Calculated properties

C11H12Au2Cl8N2 (space group No. 46) by r2SCAN+rVV10 -> distance to the convex hull 187 meV/atom, atomisation energy per atom 4.26 eV/atom, density 2.85 g/cm^3, formation energy with SOC -0.243 eV/atom